DFT results

According to PBE, B27 TiSi(100) surface (9.8 Å film) has a surface energy of 2.3 J/m². According to r²SCAN, rhombohedral C(10-11) surface in R-3, #148 (13.4 Å film, hydrogen-capped) has an electron affinity of 0.6 eV. At the PBE+D3(BJ) level, monoclinic BiSbTe3 in C2/m, #12 shows a lattice constant a of 20.16 Å, a lattice constant b of 4.320 Å, a lattice constant c of 7.492 Å, a density of 7.322 g/cm³, a mean distance to the nearest neighbour of 3.038 Å and a β of the conventional cell of 97.10 °. At the r²SCAN level, the (11-20) surface of MgCdAsCl in P3m1 (8.8 Å film) shows a surface energy of 0.3 J/m². At the r2SCAN+rVV10 level, a mercury dopant on a gallium site (Hg_Ga) in cubic GaIrLi2 in F-43m, #216 (1 in 8) shows a density of states within about 0.4 eV of the Fermi level of 0.274 states/eV per atom. According to PBE+D3(BJ), a nanosheet of monoclinic ordered In0.5Ga0.5Se0.75Te0.25 in Pm, #6 (1 layer) has a formation energy of -0.4 eV per atom. According to r²SCAN, the (110) surface of Cs2PtH3F3 in Fmm2 (6.2 Å film) has a calculated smallest direct gap of 3.219 eV. At the PBE level, tetragonal SiO2(100) surface in I41/amd, #141 (7.1 Å film) shows a mean distance to the nearest neighbour of 1.708 Å, a distance between the film's outermost nuclei of 5.506 Å and a shortest distance between two atoms of 1.634 Å. At the PBE level, a lead dopant on a thallium site (Pb_Tl) in trigonal AlTlPAs in P3m1, #156 (1 in 9) shows a calculated widest gap near the Fermi level of 0.282 eV and a calculated gap between filled and empty levels of 0.000 eV. According to SevenNet-0 (machine-learned potential), rhombohedral Co2Fe3(0001) surface in R-3m, #166 (4.1 Å film) has a surface energy of 2.3 J/m². According to PBEsol, monoclinic ordered Na2Ba0.5Sr0.5CdSb2 in Pm, #6 has a shear modulus (Hill average) of 14.65 GPa, a Young's modulus (Hill average) of 37.95 GPa, a highest zone-centre vibration of the computed cell of 187.6 cm⁻¹, an energy of mixing from Na2SrCdSb2 and Na2BaCdSb2 in the Pmc21 structure of 1.189 meV/atom, a Poisson's ratio (Hill average) of 0.295 and a longitudinal speed of sound in a polycrystal of 3.236 km/s. At the LDA level, trigonal WSTe in P-3m1, #164 (under -2.25% of biaxial strain in the (0001) plane (on the ordered crystal's own axes)) shows a calculated widest gap near the Fermi level of 0.241 eV and a calculated gap between filled and empty levels of 0.241 eV.